Task: estimate the r2SCAN+rVV10 result for an individual O atom on the (110) surface of Cu.
Answer: distance to the nearest Cu atom (at the easiest hop's saddle) 1.91 Å, height above the clean surface's outermost atom (at the easiest hop's saddle) 0.59 Å, Bader charge (at the easiest hop's saddle) -1.05 e and magnitude of its Hirshfeld spin moment (at the easiest hop's saddle) 0.00 μB